Calculated properties

Task: estimate the r2SCAN+rVV10 result for a trigonal MgBr2(0001)/hexagonal InGaO3(10-10) stack, fit 3.
Answer: work of separation (WoS) 0.258 J/m², minimum interfacial distance 3.17 angstrom and dipole potential step across the interface -0.324 eV